With PET-OMAD-S (machine-learned potential), we obtain for ZnRhMg in Amm2 (+3% biaxial strain in the (100) plane) a lowest zone-center optical phonon frequency (negative if imaginary) of 81.04 cm^-1.

With PET-MAD-S 1.6 (machine-learned potential), we obtain for NbScO4 in Cmc21 (+2.4% biaxial strain in the (001) plane) a lowest zone-center optical phonon frequency (negative if imaginary) of -57.23 cm^-1.